Calculated properties

thortveitite-type dicobalt diphosphate; r2SCAN; formation enthalpy -2.04 eV/atom
FeNi4Pt4Ru (P4mm), (110) plane strained biaxially by -0.75%; HSE06; net magnetic moment μ 0.95 Bohr magnetons per atom
C3H12AlN (R3m); r²SCAN+D3(BJ); calculated band-gap energy 5.90 eV
CuGe2La2Pd (P-6m2); PBEsol; volume 21.9 Å3/atom
TaRuCoAl (Pmmm); LDA; net magnetic moment μ 0.08 Bohr magnetons per atom
ordered Mg0.5Zn0.5S0.5Se0.5 (R3m); PBEsol; volume 22.5 Å3/atom
HfTi3Sn2 (P-3m1), P-3m1 order with 57% unlike pairs; r2SCAN; volume 18.9 Å3/atom
CaCo2MgSi2 (P-3m1), external pressure of 9 GPa; SCAN+rVV10 (remark: doubtful: the average over energy may be far from the value at the Fermi level itself, and can even change the other way); DOS within ~0.2 eV of E_F 0.296 states/eV per atom; near-E_F spin polarization 32.25 %
Y3TiCo8 (R3m), at 2.5 GPa; r2SCAN (remark: doubtful); volume 14.4 Å3/atom
MgTaRh2 (Fm-3m); r²SCAN-L; volume 15.4 Å3/atom
lanthanum orthotantalate (LaTaO4) (I4_1/a), external pressure of 20 GPa; TASK; effective mass of electrons 1.88 m₀
AuBa2N (Cmcm), (001) plane strained biaxially by -1%; MACE-MPA-0 (machine-learned potential); volume 28.3 Å3/atom